First-principles data

When a B dopant on a Ca site in alpha-calcium fluoride is calculated with DFT-r2SCAN, the shortest B–F separation, defect charge +1 is 1.42 angstrom, the displacement of B from the lattice site in charge state +1 is 0.03 angstrom, the shortest B–F separation, defect charge -1 is 1.30 angstrom, the displacement of B from the lattice site in charge state -1 is 1.29 angstrom, the shortest B–F separation, defect charge -2 is 1.32 angstrom and the displacement of B from the lattice site in charge state -2 is 1.46 angstrom.